Computed values

| Formula | Case | Method | Remark | Ionization energy [eV] |
|---|---|---|---|---|
| CdI2 (cadmium diiodide) | isolated sheet, bilayer, one layer rotated by 180°, I directly above I | PBE+D3(BJ) | - | 6.25 |
| BP (boron monophosphide) | isolated sheet, bilayer, one layer rotated by 180°, B directly above B | revTPSS | - | 5.18 |
| WO2 | sheet, two layers, parallel, O over a hollow | LDA | - | 6.51 |
| BiSbSTe2 | isolated sheet, parallel bilayer, Te-on-S stacking | HSE06 | doubtful | 6.33 |
| WSSe | isolated sheet, parallel bilayer, Se-on-S stacking | PBE+D3(BJ) | doubtful | 5.77 |
| ZrS2 (zirconium disulphide) | isolated sheet, parallel-stacked bilayer, S on top of S | LDA | - | 6.73 |
| BiSbSeTe2 | sheet, two layers, turned 180°, Te over Se | r2SCAN+rVV10 | doubtful | 4.92 |
| WS2 (tungsten(IV) sulfide) | isolated sheet, bilayer, one layer rotated by 180°, S directly above S | PBE+D3(BJ) | - | 5.49 |
| LuTlPI | sheet, two layers, parallel, Tl over Lu | rVV10 | doubtful | 5.47 |
| SnBiSbTe4 | sheet | r2SCAN | doubtful | 5.14 |
| ordered InSe0.5S0.5 | isolated sheet, bilayer, one layer rotated by 180°, Se directly above In | PBE+D3(BJ) | doubtful | 6.07 |
| GaS (gallium monosulfide) | isolated sheet, parallel bilayer, S-on-Ga stacking | SCAN | - | 6.19 |
| ordered GaSe0.5S0.5 | isolated sheet, parallel bilayer, S-on-Ga stacking | rSCAN | doubtful | 5.79 |
| MoTe2 (molybdenum(IV) telluride) | isolated sheet, bilayer, one layer rotated by 180°, Te directly above Te | rev-vdW-DF2 | - | 5.07 |
| PbSe (lead monoselenide) | isolated sheet | rev-vdW-DF2 | doubtful | 6.53 |
| SnSe2 (stannic selenide) | isolated sheet, parallel bilayer, Se-on-Sn stacking | r2SCAN | - | 6.31 |
| MoSeTe | isolated sheet, bilayer, one layer rotated by 180°, Te directly above Se | LDA | doubtful | 5.61 |
| ordered In0.5Ga0.5Se | isolated sheet, bilayer, one layer rotated by 180°, Se directly above Se | PBEsol+D3(BJ) | doubtful | 5.68 |
| ordered GaTe0.5Se0.5 | isolated sheet, bilayer, one layer rotated by 180°, Te directly above Ga | PBE+D3(BJ) | doubtful | 5.48 |
| WTe2 | sheet, two layers, turned 180°, Te over a hollow | r2SCAN | - | 4.81 |
| InTe (indium(II) telluride) | isolated sheet, parallel-stacked bilayer, Te on top of Te | optB86b-vdW | - | 5.34 |
| ordered In0.5Ga0.5S | isolated sheet | HSE06+D3(BJ) | doubtful | 6.74 |
| NiBr2 (nickel dibromide) | isolated sheet, bilayer, parallel stacking, Br above subsurface Br | PBE+D3(BJ) | - | 5.91 |
| Y2Te2Se | isolated sheet, bilayer, one layer rotated by 180°, Te directly above Y | HSE06 | doubtful | 6.24 |
| PtO2 (platinic oxide) | isolated sheet, parallel-stacked bilayer, O on top of O | PBE+D3(BJ) | - | 6.93 |
| BiSbTe3 | sheet, two layers, parallel, Te over a deeper Te | PBE+D3(BJ) | doubtful | 4.76 |
| Sb2Se2Te | isolated sheet | LDA | doubtful | 5.19 |
| SnZnTe2 | isolated sheet, bilayer, 180° twist, Te above a hollow site | PBE+D3(BJ) | doubtful | 5.57 |
| MoSTe | isolated sheet, parallel bilayer, Te-on-S stacking | HSE06 | doubtful | 6.30 |
| InGaSSe | isolated sheet | PBE+D3(BJ) | doubtful | 6.39 |
| GeBiSbTe4 | sheet, two layers, parallel, Te over Ge | LDA | doubtful | 5.46 |
| BiSbSe2Te | sheet, two layers, turned 180°, Se over Se | HSEsol | doubtful | 5.81 |